DFT results

With HSE06 hybrid DFT, we obtain for RbAgSe in P63/mmc (on the lattice of KAgSe) a calculated band gap of 1.2 eV. With HSE06 hybrid DFT, we obtain for AlB$_{4}$N$_{5}$ in I$\bar{4}$m2, No. 119 a calculated band gap of 4.6 eV.